DFT results

ordered Ba0.5Sr0.5Tl2Te2 in P2/m, monoclinic was studied in r²SCAN+rVV10, where its ⟨d⟩ from the Te site to its 6 NNs equals 3.322 Å.

MgZnTe2O8 in P2 was studied in PBEsol, where its ⟨d⟩ from the Te site to its 6 NNs equals 1.961 Å.